Simulation summary

Ge3P4 (P-43m) by GGA-PBEsol => bulk modulus B 60 GPa
C7H5N3S6 (P-1) by r²SCAN+D3(BJ) (remark: doubtful) => electron effective mass m* 1.57 m_0